Rh₃Au₂Al₄ (space group I4/mmm) | r²SCAN | mean atomic volume: 14.3 Å3/atom
Co2SiP (space group C2/m) | r²SCAN | mean atomic volume: 11.6 Å3/atom
Ca2AuSb (space group Fm-3m) | r²SCAN | mean atomic volume: 26.3 Å3/atom
YPtAl₂ (space group Cmcm) | r²SCAN | mean atomic volume: 19.0 Å3/atom
TlLaCu₆Al₈O₂₄ (space group Pm3̄) | r²SCAN | mean atomic volume: 9.1 Å3/atom
Ir₂CuGa₃ (space group C2) | r²SCAN | mean atomic volume: 13.8 Å3/atom
BaScHf₂N₄ (space group R3̄m) | r²SCAN | mean atomic volume: 13.5 Å3/atom
Ba₄Cu₃O₆(O₂) (space group R3m) | r²SCAN+U | mean atomic volume: 15.6 Å3/atom
Ba₂NiIrO₆ (space group I4/mmm) | r²SCAN+U | mean atomic volume: 13.1 Å3/atom
scheelite-type NaBiMo₂O₈ (space group I4̄) | r²SCAN+rVV10 | mean atomic volume: 13.0 Å3/atom
Rb₂Fe₂SnSi₅O₁₆ (space group P1) | r²SCAN+U | mean atomic volume: 15.8 Å3/atom
LaSiAsO₆ (space group P312) | r²SCAN | mean atomic volume: 11.7 Å3/atom